r2SCAN+rVV10 run on monoclinic CaSc2Te4 (space group C2/m) finished: bulk modulus = 39 GPa
r2SCAN run on wurtzite BP, (11-20) face finished: surface energy = 1.73 J/m²
the study of a defect (r2SCAN, along one configuration coordinate) run on monoclinic YAl7N8 (space group Cm), C_N finished: width of the defect's emission band at half its height, at 300 K = 0.56 eV, defect's Huang-Rhys factor = 12.4
r2SCAN+D4 run on rhombohedral Ge4As2Te7 (space group R-3m) finished: theoretical band gap = 0.15 eV
HSE06, on the structure from r2SCAN+U run on orthorhombic BaCu3O4 (space group Cmmm) finished: electronic permittivity = 4.27
r2SCAN run on Li3Bi3Si2O10 (space group Pc), (110) surface finished: surface energy = 0.68 J/m²
r2SCAN+rVV10 run on wurtzite-stannite Ag2ZnGeS4, (1 1 0) face finished: surface energy = 0.37 J/m²
r2SCAN run on monoclinic Ba3Fe10SnO20 (space group C2/m) finished: energy of formation = -2.00 eV per atom
HSE06 run on Hf7TiO16 (space group P-1) finished: theoretical band gap with spin-orbit coupling = 4.57 eV
r2SCAN run on tetragonal Ti2Sn (space group I4/mcm) finished: bulk modulus = 100 GPa
r2SCAN run on orthorhombic FeSn3 (space group Cmce) finished: energy of formation = 0.16 eV per atom
r2SCAN run on cubic HfSe2 (space group Fd-3m), (1 0 0) face finished: adsorption energy of whole CH4 in r2SCAN = -0.14 eV
r2SCAN run on orthorhombic GdHg5 (space group Cmmm), (0 2 1) face finished: surface energy = 0.56 J/m²
r2SCAN run on cubic TiTaTc2 (space group Fm-3m) finished: net moment = 0.00 μB per atom
r2SCAN run on monoclinic V15CoC8 (space group Cm) (remark: the magnetic order is undecided) finished: largest atomic moment = 0.96 μB, magnetisation = 0.06 T, size of the spin polarisation at Fermi level = 6 %, lead of parallel spins over the best other order = 4 meV per magnetic atom
HSE06 run on cubic Tl2Pt2O7 (space group Fd-3m) finished: least vertical distance from the electrons' band to the next, near its edge, in HSE06, up to 5 eV = 1.44 eV
r2SCAN run on tetragonal V5Ge (space group P42/mmc) finished: energy of formation = -0.27 eV per atom
r2SCAN run on MgRh2S4 (space group Fd-3m) finished: bulk modulus = 107 GPa
r2SCAN run on tetragonal Sc2Ti (space group I4/mmm), no spin finished: energy of formation = 0.14 eV per atom
r2SCAN run on columbite-type CdNb2O6 finished: energy of formation = -2.61 eV per atom
RPBE run on B20 CoSi, (1 0 0) face finished: adsorption energy of H by RPBE = -0.063 eV, adsorption energy of CO by RPBE = -1.72 eV, adsorption energy of H less that of CO by RPBE = 1.66 eV
r2SCAN+rVV10 run on tetragonal CuZn2GaTe4 (space group I-4) finished: bulk modulus = 55 GPa
r2SCAN run on tetragonal PdPt8 (space group I4/mmm), (2 1 1) face finished: work function = 5.27 eV
r2SCAN run on tetragonal TbCu4Al8 (space group I4/mmm) finished: volume = 15.0 Å³ per atom
r2SCAN run on tetragonal MnFe2Ga3 (space group P4/mmm), elements: metals finished: energy of the cheapest swap of two unlike atoms = 0.50 eV
r2SCAN run on B1 InAs, Cl_i (remark: with one As atom pushed out of its site, with the framework broken) finished: binding energy of one added Cl atom = 1.47 eV
r2SCAN+rVV10 run on monoclinic PbAl2Ge2O8 (space group P21/c) finished: density = 4.86 g/cm³, energy above competing phases = 40 meV/atom, cohesive energy = 5.54 eV/atom
HSE06 run on monoclinic Na3Mg2SbS6 (space group C2/m) finished: theoretical least direct gap = 2.13 eV
r2SCAN run on K2AsH (space group Cmcm) finished: bulk modulus = 14 GPa
r2SCAN run on CaPd5 (space group P6/mmm), (20-21) surface finished: surface energy = 1.41 J/m²
r2SCAN+rVV10 run on orthorhombic Sr3In3Al (space group Imm2) finished: volume = 32.2 Å³ per atom
HSE06, as a correction to r2SCAN+rVV10 run on CdZnS2 (space group P-4m2), (100) surface finished: ionisation energy by HSE06 = 6.61 eV, electron affinity by HSE06 = 4.02 eV